formula & symmetry & case & method & lowest Γ-point phonon frequency excluding acoustic modes (imaginary reported as negative) [1/cm] \\
\hline
KGa6 & Pm-3m & - & PET-OMAD-S (machine-learned potential) & 44.50 \\
C10H8ClNO2S & P-1 & - & SevenNet-0+D3(BJ) (machine-learned potential) & 17.66 \\
LiSc$_{4}$Co$_{2}$ & R$\bar{3}$m, no. 166 & - & PET-OMat-S (machine-learned potential) & 113.5 \\
Eu$_{3}$Mg$_{4}$Y & P4/mmm, no. 123 & - & DFT (PBEsol) & 51.72 \\
Ag$_{4}$In$_{4}$S$_{6}$TeSe & P1, no. 1 & - & PET-MAD-S 1.6 (machine-learned potential) & 15.23 \\
Cr5Al2C3 & R-3m & - & SevenNet-l3i5 (machine-learned potential) & 60.78 \\
C$_{28}$H$_{22}$O$_{2}$S$_{4}$ & P2$_{1}$/c, no. 14 & at 2 GPa & rVV10 & 15.81 \\
Y$_{4}$CuAg$_{2}$In & R$\bar{3}$m, no. 166 & - & PET-MAD-S 1.6 (machine-learned potential) & 62.40 \\
Cu$_{2}$NiSn & P4/mmm, no. 123 & -1.5% uniaxial strain along [110] & CHGNet 0.3.0 (machine-learned potential) & 67.82 \\
Ti$_{3}$VC$_{4}$ & Cmmm, no. 65 & - & MACE-MPA-0 (machine-learned potential) & 186.3 \\
NbMoCu$_{3}$Al$_{3}$ & Pmm2, no. 25 & - & MACE-MPA-0 (machine-learned potential) & 86.07 \\
Pd2NiSn & P4/mmm & - & SevenNet-l3i5 (machine-learned potential) & 96.04 \\
Y$_{4}$Au$_{2}$ZnGa & R$\bar{3}$m, no. 166 & - & PET-OMat-S (machine-learned potential) & 38.05 \\
CrMn$_{2}$Pt & Fm$\bar{3}$m, no. 225 & - & PET-OMat-S (machine-learned potential) & 152.7 \\
Ge4H8N2S2 & C2/c & - & rVV10 & 27.03 \\
Ag$_{2}$Te$_{3}$ & Fdd2, no. 43 & - & DFT (r2SCAN) & 17.51 \\